First-principles data

r²SCAN run on tetragonal SrAg₂Br₄ in I4/mmm (remark: without LO-TO splitting) finished: highest phonon wavenumber at q = 0 (without LO–TO splitting) = 179 cm-1
r2SCAN with the coupling to phonons run on BaTa2Nb2O6 in P4/mmm finished: electronic specific heat coefficient γ calculated with r2SCAN = 5.66 mJ/(mol K²)
r²SCAN run on LiMgPdAl in F-43m finished: heat of formation = -0.56 eV atom⁻¹
HSE run on Bi4AlB11S24 in P1 finished: calculated bandgap energy = 2.88 eV